DFT results

Within CCSD(T)//ωB97X-D3(BJ), gaseous VF (name: vanadium monofluoride) (remark: not checked against measurements) is found to have a vertical ionization potential of 7.42 eV, an adiabatic ionization energy of 7.37 eV, an electron affinity (vertical) of 1.01 eV, an adiabatic electron affinity of 1.04 eV and a vertical electron detachment energy of the anion of 1.07 eV. gaseous LiF (name: lithium fluoride) was studied in r2SCAN-D4//ωB97X-D3(BJ) (remark: not checked against measurements), where its vertical ionization potential equals 11.47 eV, its adiabatic ionization energy equals 10.88 eV, its electron affinity (vertical) equals 0.37 eV and its vertical electron detachment energy of the anion equals 0.41 eV. Within ωB97M-V//ωB97X-D3(BJ), gaseous Rh(SiH3) (name: (silyl)rhodium) (remark: not checked against measurements) is found to have a vertical ionization potential of 8.12 eV, an adiabatic ionization energy (rearranged cation) of 7.19 eV, an electron affinity (vertical) of 1.27 eV, an adiabatic electron affinity of 1.40 eV and a vertical electron detachment energy of the anion of 1.50 eV. gaseous CF3OH (name: trifluoromethanol) was studied in ωB97M-V//ωB97X-D3(BJ), where its vertical ionization potential equals 13.70 eV and its adiabatic ionization energy equals 12.83 eV.